Compound & Symmetry & Theory & Remark & Formation energy per atom [eV atom⁻¹] \\
\hline
ordered AlP$_{0.25}$As$_{0.25}$Sb$_{0.5}$ & Amm2 & PET-OMat-S (machine-learned potential) & - & -0.30 \\
CsK$_{2}$OCl & P4/mbm & DFT (PBEsol) & - & -1.41 \\
ordered ZrSe$_{0.5}$TeS$_{0.5}$ & Cm & r²SCAN+D3(BJ) & - & -1.39 \\
Lu$_{4}$In$_{2}$C$_{3}$At$_{6}$ & C2/m & rev-vdW-DF2 & - & -0.52 \\
Lu$_{12}$AsPS$_{8}$ & Amm2 & hybrid DFT (HSE06) & - & -1.74 \\
CdTa$_{2}$O$_{6}$ & C2/m & MS-PBEl & - & -2.38 \\
Ti$_{3}$Se$_{5}$Te & P31m & r²SCAN+D3(BJ) & - & -1.22 \\
ordered In$_{0.2}$Ga$_{0.8}$P$_{0.8}$Sb$_{0.2}$ & Cm & DFT (r2SCAN) & - & -0.40 \\
ScPd$_{2}$Pb & Fm$\bar{3}$m & r²SCAN-L & - & -0.63 \\
Ni$_{6}$Au$_{2}$Sn$_{4}$BiSb & P1 & GAM & doubtful: it includes the strain energy of another functional's geometry & -0.04 \\
Au$_{5}$Cu$_{4}$Ga$_{2}$ & C2/m & SevenNet-l3i5 (machine-learned potential) & - & -0.07 \\
Cu$_{4}$Ag$_{4}$Al & Cm & SG4 & doubtful: it includes the strain energy of another functional's geometry & 0.02 \\
Ni$_{12}$AgSn$_{3}$ & P4/mmm & optB88-vdW & doubtful: it includes the strain energy of another functional's geometry & 0.03 \\
Mg$_{3}$ZnAl & C2/m & DFT (r2SCAN) & - & 0.02 \\
Hf$_{4}$AuS$_{8}$ & F$\bar{4}$3m & DFT (PBEsol) & - & -1.41 \\
RbNaPtC$_{6}$N$_{6}$ & P312 & DFT (r2SCAN) & - & -0.02 \\
Pt$_{4}$Ni$_{5}$ & I4/mmm & DFT (PBEsol) & - & -0.06 \\
Cs2GeF2Br3Cl & Fmm2 & DFT (PBEsol) & - & -1.81 \\
MoNi2Si2 & P4/mbm & DFT (LDA) & doubtful: it includes the strain energy of another functional's geometry & -0.46 \\
TaPd$_{9}$Sb$_{2}$ & P4/mmm & DFT (r2SCAN) & - & -0.40 \\
NbMo$_{3}$S$_{4}$Se$_{4}$ & P$\bar{6}$m2 & rVV10 & - & -0.80 \\
V4CrMo4 & C2/m & vdW-DF2 & - & -0.09 \\
Hf$_{2}$MoRu & P4/mmm & r²SCAN+SOC & doubtful: it includes the strain energy of another functional's geometry & -0.42 \\
Cu$_{2}$ZnBr$_{4}$ & I$\bar{4}$2m & DFT (r2SCAN) & - & -0.75 \\